Compound, Space group, Method, B0 [GPa]
TiVO5H, No. 14, r2SCAN+U, 59